{"compound": "Ca(OH)I·4H2O", "space_group": "P-1", "method": "r2SCAN+rVV10", "average Bader volume of Ca [Å^3]": 12.0, "average Bader volume of O [Å^3]": 15.8, "average Bader volume of H [Å^3]": 2.1, "average Bader volume of I [Å^3]": 50.9}
{"compound": "CaSb2", "space_group": "Cmcm", "method": "r2SCAN+rVV10", "per-atom electron population of the occupied Sb(5s) states": 1.8, "occupied Sb 5s band centre relative to E_F [eV]": -9.31, "per-atom electron population of the occupied Sb(5p) states": 3.8, "occupied Sb 5p band centre relative to E_F [eV]": -2.81}
{"compound": "monoclinic Cs3TiTe3 (cesium titanium telluride)", "space_group": "C2/m", "method": "r2SCAN+rVV10 shifted to the HSE06 gap", "zero-frequency electronic refractive index": 2.13, "ion-clamped dielectric constant": 4.54, "RI at 589 nm": 2.34, "long-wavelength Δn": 0.138, "birefringence Δn at 589 nm": 0.251, "threshold energy for direct absorption of 1 per micrometer [eV]": 2.00}
{"compound": "monoclinic intermetallic Ca2Pd2Zn3", "space_group": "C2/m", "method": "DFT-r2SCAN", "elastic tensor component C11 [GPa]": 67.9, "elastic tensor component C12 [GPa]": 44.2, "elastic tensor component C13 [GPa]": 35.6, "elastic tensor component C22 [GPa]": 117, "elastic tensor component C23 [GPa]": 78.3, "elastic tensor component C33 [GPa]": 93.2}